Computed values

With PBE, we obtain for a sheet of NbMoSe3S (remark: doubtful) a vacuum work function of 5.63 eV.
Calculations on a two-dimensional (2D) nanosheet of Nb1 S2 Te2 W1 with PBE (remark: doubtful) yield a vacuum work function of 4.76 eV.
With PBE, we obtain for a two-dimensional (2D) nanosheet of NbSe2 (niobium(IV) selenide) (biaxial strain ε∥ = -2.4%) a vacuum work function of 5.44 eV.
Calculations on a two-dimensional (2D) nanosheet of molybdenum rhenium selenide (MoReSe4) (lattice fixed to that of MoReS4) with PBE yield a vacuum work function of 4.21 eV.
Calculations on a two-dimensional (2D) nanosheet of Nb1 Sc1 Se2 Te2 with PBEsol yield a vacuum work function of 5.17 eV.
With PBE, we obtain for a two-dimensional (2D) nanosheet of Cu1 Ge1 O2 (lattice fixed to that of CuSnO2) (remark: doubtful) a vacuum work function of 5.15 eV.
With LDA, we obtain for a two-dimensional (2D) nanosheet of VS2 (vanadium(IV) sulfide) (uniaxial ΔL/L0 = +3% along the in-plane direction orthogonal to a shortest lattice vector) a vacuum work function of 6.16 eV.
With PBE, we obtain for a sheet of NbTiS4 a vacuum work function of 6.13 eV.